Simulation summary

BaPtBiO6 in P312, +0.5% uniaxial strain along [11-20] | MACE-MPA-0 (machine-learned potential) | volume: 17.3 Å³ per atom